- CuPt-ordered In2PAs in R3m, (11-20) surface, 6.3 Å film: GGA-PBE electron affinity χ 4.59 eV